{"formula": "Bi2 O12 Re3", "sg": "I4/mmm, tetragonal", "xc": "r2SCAN", "misfit strain for the best symmetry-preserving match to cubic LaAlO3(001) [%]": 0.70, "minimum commensurate cell area A_min for epitaxy on cubic LaAlO3(001) within 2% strain [Å²]": 14, "film strain for the best simple lattice match to cubic LaAlO3(001) without symmetry breaking [%]": 0.70, "film strain for the best simple epitaxial match to the (001) surface of cubic LaAlO3 [%]": 0.7}